## fluorite-type SiO2 (Fm-3m)
PBE+D3 results
total energy with respect to the P212121 structure: 1019 meV/atom